Calculated properties

Calculations on Cu in an interstitial position in baddeleyite-type hafnium(IV) oxide (charge +3, atom: Hf with 7 O at 2.03 to 2.21 Å and 1 Cu at 2.58 Å, 2.6 Å from the defect) with r2SCAN ΔSCF (remark: such values missed their lab check, which had only other elements; the frozen core may make Hf's shifts 10 to 20% too large) yield a Hf 4f binding energy shift with respect to the pristine bulk of 0.70 eV, a Hf 4f initial-state CLS vs. defect-free bulk of 0.74 eV and a screening contribution to the Hf 4f binding-energy shift with respect to the pristine crystal of -0.04 eV.